First-principles data

compound  space group  method  remark  result  measured
CsTaCl₃  P6₃/mmc, hexagonal  MACE-MPA-0 (machine-learned potential)  -  elastic stiffness coefficient c44 10.99 GPa; Poisson's ratio (Voigt–Reuss–Hill average) 0.279; isotropic aggregate VP 2.465 km s⁻¹; vt (polycrystal) 1.365 km s⁻¹; Debye temperature ΘD from the average sound velocity 149.4 K  -
body-centered cubic lithium metal  -  PBEsol  -  average DOS within approximately ±0.2 eV of the Fermi level 0.483 states/eV per atom; Fermi velocity averaged over the Fermi surface 8.329 10⁵ m/s; arithmetic mean of the Voigt and Reuss shear moduli 4.16 GPa; Hill-averaged Young's modulus 11.32 GPa; elastic stiffness coefficient c11 14.45 GPa; elastic stiffness coefficient c12 13.02 GPa  shear modulus 4.2 GPa (β (bcc, A2)), Young's modulus 11.5 GPa (bcc), C11 13.5 GPa (cubic, single crystal, 298 K, adiabatic), C12 11.44 GPa (bcc, single crystal, 298 K)
SrNbPSe2  P4/mmm  WC  doubtful  average DOS within approximately ±0.2 eV of the Fermi level 0.399 states/eV per atom  -
Sc₃Hf₂N₄  R3̄m, rhombohedral  r2SCAN+SOC  -  average volume per atom 12.9 Å³ per atom  -